* cubic MnRh$_2$Se$_4$ in Fd-3m, cubic: r2SCAN+rVV10 net magnetic moment μ 0.00 μ_B/atom
* EuPdZn in Pnma: r2SCAN net magnetic moment μ 2.37 μ_B/atom
* monoclinic CoFeHTeO$_6$ in Pc, monoclinic: r2SCAN+U net magnetic moment μ 0.20 μ_B/atom
* hexagonal Fe$_2$Cr$_3$O$_8$ in P6$_3$mc, hexagonal: r2SCAN+U net magnetic moment μ 0.00 μ_B/atom
* rhombohedral Pb$_3$(PO$_4$)$_2$: r2SCAN+rVV10 net magnetic moment μ 0.00 μ_B/atom
* tetragonal Be$_2$PdS$_3$ in P-4m2, tetragonal: HSEsol net magnetic moment μ 0.00 μ_B/atom
* Mn3Fe2Se6 in C2: r2SCAN net magnetic moment μ 0.00 μ_B/atom
* cubic Cs$_2$HgZnF$_6$ in Fm-3m, cubic: HSE06 net magnetic moment μ 0.00 μ_B/atom